According to DFT (r2SCAN), the (010) surface of ordered Ta0.2Nb0.8C (No. 71) has an E_surf of 1.59 J/m2.

At the r²SCAN+rVV10 level, the (10-11) surface of BiRu2O6 (No. 162) shows an E_surf of 1.02 J/m2.